At the WC level, a TiVO4(100) slab (space group P-42_1m, no. 113) (6.8 Å thick film) shows a magnetization M of 0.16 μB per atom.

According to GGA-PBE, a (001) film of Nb (about 12 Å thick, with Fe for the outermost Nb) (remark: doubtful) has a magnetization M of 0.57 μB per atom.

According to GGA-PBEsol, a (10-10)-cut slab of K2RhF6 (ca. 10 Å thick, outermost potassium exchanged for sodium) has a magnetization M of 0.11 μB per atom.

At the GGA-PBE level, the (111) surface of Ni (space group Fm-3m) (4.1 Å film) shows a magnetization M of 0.65 μB per atom.